With r2SCAN meta-GGA, we obtain for the 193Ir Mössbauer spectrum of Y2Ir3Al [R-3m] an isomer shift against Ir metal (Ir) of 0.70 mm/s.

Calculations on the 193Ir Mössbauer parameters of Co1 Ir1 O8 Rh2 [P2/m] with r2SCAN meta-GGA yield an isomer shift against Ir metal (Ir) of 0.00 mm/s.

Calculations on the 193Ir Mössbauer parameters of Ir2 Ni1 V1 [R-3m] with r2SCAN meta-GGA yield an isomer shift against Ir metal (Ir) of 1.01 mm/s.

With r2SCAN meta-GGA, we obtain for the 193Ir Mössbauer parameters of Ir2 La3 Pt2 Si4 [Immm] an isomer shift against Ir metal (Ir) of 0.00 mm/s.

With r2SCAN meta-GGA, we obtain for the 193Ir Mössbauer spectrum of La2IrAl8 [P4/mmm] an isomer shift against Ir metal (Ir) of 0.57 mm/s.

With r2SCAN meta-GGA, we obtain for the 193Ir Mössbauer parameters of Ir2 Si1 Zn1 [Cmcm] an isomer shift against Ir metal (Ir) of -0.81 mm/s.

With r2SCAN meta-GGA, we obtain for the 193Ir Mössbauer parameters of Al3 Hf1 Ir2 Ni1 Ti2 [Amm2] an isomer shift against Ir metal (Ir) of 1.47 mm/s.

With r2SCAN meta-GGA, we obtain for the 193Ir Mössbauer parameters of B3 Ir2 Mg4 [C2/m] an isomer shift against Ir metal (Ir) of 1.20 mm/s.

With r2SCAN meta-GGA, we obtain for the 193Ir Mössbauer parameters of Ca3 Ir1 La1 [C2/m] an isomer shift against Ir metal (Ir) of 2.73 mm/s.

With r2SCAN meta-GGA, we obtain for the 193Ir Mössbauer parameters of Cu1 Ir1 La2 O6 [C2/m] an isomer shift against Ir metal (Ir) of -0.90 mm/s.

Calculations on the 193Ir Mössbauer parameters of Ir1 K2 O6 Rb3 [C2/m] with r2SCAN meta-GGA yield an isomer shift against Ir metal (Ir) of 1.40 mm/s.

Calculations on the 193Ir Mössbauer parameters of Ir2 Pt6 Rh1 [Fmmm] with r2SCAN meta-GGA yield an isomer shift against Ir metal (Ir) of -0.40 mm/s.

With r2SCAN meta-GGA, we obtain for the 193Ir Mössbauer spectrum of AuIrSe2 [R-3m] an isomer shift against Ir metal (Ir) of -0.58 mm/s.

Calculations on the 193Ir Mössbauer parameters of B1 Ba1 Ir2 P1 [I4mm] with r2SCAN meta-GGA yield an isomer shift against Ir metal (Ir) of -0.11 mm/s.

Calculations on the 193Ir Mössbauer parameters of Bi1 Ir1 O6 Sr2 [R-3] with r2SCAN meta-GGA yield an isomer shift against Ir metal (Ir) of -0.22 mm/s.

Calculations on the 193Ir Mössbauer parameters of Co1 Ir3 [P6₃/mmc] with r2SCAN meta-GGA yield an isomer shift against Ir metal (Ir) of 0.22 mm/s.

With r2SCAN meta-GGA, we obtain for the 193Ir Mössbauer parameters of Ir1 Sr1 Zn3 [C2/m] an isomer shift against Ir metal (Ir) of 0.36 mm/s.

Calculations on the 193Ir Mössbauer parameters of Ga2 Ir1 Ni1 Rh4 [P4/mmm] with r2SCAN meta-GGA yield an isomer shift against Ir metal (Ir) of 0.11 mm/s.

Calculations on the 193Ir Mössbauer spectrum of WRhIr [P21/m] with r2SCAN meta-GGA yield an isomer shift against Ir metal (Ir) of 0.87 mm/s.

Calculations on the 193Ir Mössbauer parameters of B1 Ir4 Mg2 Sc2 [I4/mmm] with r2SCAN meta-GGA yield an isomer shift against Ir metal (Ir) of 0.56 mm/s.

With r2SCAN meta-GGA, we obtain for the 193Ir Mössbauer parameters of Au2 Hf1 In3 Ir1 Zr2 [Amm2] an isomer shift against Ir metal (Ir) of 0.70 mm/s.

Calculations on the 193Ir Mössbauer parameters of Ir2 Rh4 W1 [C2/m] with r2SCAN meta-GGA yield an isomer shift against Ir metal (Ir) of 0.75 mm/s.

Calculations on the 193Ir Mössbauer parameters of Ir1 Sc4 Zn3 [P4/mmm] with r2SCAN meta-GGA yield an isomer shift against Ir metal (Ir) of 1.46 mm/s.

Calculations on the 193Ir Mössbauer parameters of Ga4 Ir2 Sc3 [C2/m] with r2SCAN meta-GGA yield an isomer shift against Ir metal (Ir) of 0.57 mm/s.